Simulation summary

Calculations on Ca2NiAl4Sn2 (I4/mmm) with r²SCAN yield a g(E_F) of 0.34 per eV per atom.